Simulation summary

Formula, Space group, Case, Method, Remark, Result
hexagonal Hf4SeS, No. 187, "neutral Se on the S site, 24-atom cell", HSEsol, -, density of electronic states g(E) within roughly 0.4 eV on either side of the Fermi level 0.361 states/eV per atom
monoclinic Sn2Ag2Au3, No. 12, -, PBEsol, without LO-TO splitting, highest-frequency Γ mode without LO–TO splitting 153 cm^-1
CuAuRb2Te2, -, "film, in (100) orientation,, about 8 Å thick (on the ordered crystal's own axes), with K for the outermost Rb", PBEsol+SOC, -, VBM depth below vacuum 3.63 eV
tetragonal Zn2BaGeSi, No. 107, "La-on-Ba substitution, 1 in 5", SG4, -, density of electronic states g(E) within roughly 0.4 eV on either side of the Fermi level 0.271 states/eV per atom
monoclinic VTiN, No. 14, "(100) facet, 10.0 Å film", r2SCAN, -, work function φ 3.19 eV
monoclinic ZnAgRbSe2, No. 12, "Pb-on-Ag substitution, 1 in 6", PBEsol, -, net spin magnetisation per cell 1 μ_B; maximum local spin moment 0.272 μ_B
rhombohedral ZnAg2Sr, No. 166, "(11-20) facet, 4.5 Å film", r²SCAN+SOC, -, work function φ 3.52 eV
orthorhombic GaAuSc, No. 62, -, TM, -, calculated band gap E_g 0.00 eV
trigonal Al7Zn2, No. 162, -, MACE-MPA-0 (machine-learned potential), -, heat of formation 0.02 eV atom⁻¹
TlLi2Cl3, -, "film, in (010) orientation,, about 8 Å thick (on the ordered crystal's own axes), with In for the outermost Tl", PBEsol, -, calculated band gap E_g 3.14 eV
Co2PdNi2, R-3m, "(10-11) surface, 4.4 Å film", PBEsol, -, surface energy per unit area 2.47 J m⁻²
monoclinic In6P2As3Sb, No. 10, "(110) facet, 10.3 Å film", LDA, -, calculated band gap E_g 0.00 eV